When a vanadium atom occupying an Y lattice site in cubic yttria (Y site type: 6 × O at mean 2.28 Å, spin polarization 2 μB at q = 0 and 3 μB at q = -1) is calculated with r2SCAN meta-GGA (remark: the host also self-traps holes; such barriers missed their lab check, and real ones can be far lower), the Marcus capture barrier (hole capture at charge -1) is 1.15 eV.
We ran HSE06 hybrid DFT on the N-vacancy pair (N(O)–V(In)) in bixbyite indium(III) oxide (Ia-3, #206) (In site type: 6 × O at mean 2.19 Å, spin polarization 1 μB at q = +3 and 0 μB at q = +2) (remark: it has rearranged away from the named sites; one charge is never the lowest (negative U); the same atoms are lower as another defect; from an extrapolated curve; such barriers missed their lab check, and real ones can be far lower) and found that its Marcus capture barrier (electron capture at charge +3) is 0.45 eV.